DFT results

the study of adsorption in HSE06 (starting from r²SCAN's structures) run on tetragonal PdSiSe₃ (space group P42₁2), (110) slab, slab: large finished: ΔE_ads(CO) at the HSE06 level = -0.57 eV
r²SCAN+U run on trigonal PtNiBa₂O₆ (space group P31m) finished: calculated direct gap E_g^dir = 1.51 eV
hybrid DFT (HSE06) run on Zn38PdO40 (space group P3m1) finished: calculated band-gap energy (incl. SOC) = 2.44 eV, density ρ = 5.69 g/cm^3, energy relative to competing phases = 28 meV/atom
RPBE run on rhombohedral Bi₃S₄ (space group R3̄m) (remark: on (0001)) finished: RPBE potential of zero charge U_PZC = -0.27 V, RPBE electric double-layer capacitance = 12.4 μF/cm²